First-principles data

compound	system	theory	bilayer binding energy [J/m2]
tin sulfide (SnS$_2$)	sheet, two layers, parallel, S over a deeper S	PBE+D3(BJ)	0.306